Compound & Symmetry & Case & Method & Remark & Result \\
\hline
zinc-blende aluminum arsenide & F$\bar{4}$3m, cubic & pair made of Te at the As position and the Al vacancy & DFT (r2SCAN) & - & lowest total energy found for defects 4.71 Å apart minus that of the nearest pair in the -2 charge state 0.82 eV \\
β-gallium(III) oxide & C2/m, monoclinic & pair made of S at the O position and Sn at the Ga position & hybrid DFT (HSE06) & S_O–Sn_Ga(+5) may not be converged & net spin moment at charge +5 0 Bohr magnetons \\
Sr$_{2}$ZnGe$_{2}$OS$_{6}$ & P$\bar{4}$2$_{1}$m, tetragonal & neutral Ge vacancy, Ge-rich chemical potentials & DFT (r2SCAN) & - & defect formation enthalpy ΔH$_{f}$ 3.09 eV \\
ordered Hf$_{0.5}$Ti$_{0.5}$As(0001) surface & P6$_{3}$mc, hexagonal & terminated by As over Hf & DFT (r2SCAN) & - & work function 5.65 eV \\
C11b tungsten disilicide & - & dilute-limit Pt incorporation & DFT (r2SCAN) & it replaces W; with a chemical potential of -0.94 eV for the replaced atom & solution energy relative to the elemental solute 1.17 eV \\
TiGeSi(113) surface & Fdd2, orthorhombic & terminated by TiGeSi over TiGeSi & DFT (r2SCAN) & - & work function 4.25 eV \\
sodium protactinium bromide (Na$_{2}$PaBr$_{6}$) & P4$_{2}$/mnm, tetragonal & - & r²SCAN+rVV10 & - & magnitude of the Pa spin magnetic moment with spin-orbit coupling 0.90 Bohr magnetons; total spin moment (SOC included) 0.94 μB per formula unit \\
ordered Hf$_{0.75}$Ti$_{0.25}$N(0001) surface & R$\bar{3}$m, rhombohedral & terminated by half a plane of Hf over N, Hf and N & DFT (r2SCAN) & - & work function 4.21 eV \\